Simulation summary

DFT (r2SCAN) run on InGaZnO4 (amorphous, quench rate = 3 K/ps), Zn atom (bonded to 4 O at 1.88 to 2.16 Å), defect-free, quenched sample 7 (remark: such values missed their lab check; a learned potential made the glass; the sign means little, as η is near 1) finished: quadrupole coupling C_Q of ⁶⁷Zn = 29.1 MHz, field-gradient asymmetry η = 0.99